| crystal | case | theory | result |
|---|---|---|---|
| gaseous Mo(iPrCp)2H | name: hydridobis(isopropylcyclopentadienyl)molybdenum | ωB97M-V//ωB97X-D3(BJ) | Mo 4d share of the orbital emptied by vertical ionization 76 %; C 2p share of the orbital emptied by vertical ionization 22 %; root-mean-square radius of the orbital emptied by vertical ionization 1.6 Å |
| gaseous Mo(MeCp)(CO)2(NO) | name: dicarbonyl(methylcyclopentadienyl)(nitrosyl)molybdenum | ωB97M-V//ωB97X-D3(BJ) | Mo 4d share of the orbital emptied by vertical ionization 62 %; C 2p share of the orbital emptied by vertical ionization 20 %; O 2p share of the orbital emptied by vertical ionization 16 %; root-mean-square radius of the orbital emptied by vertical ionization 1.8 Å |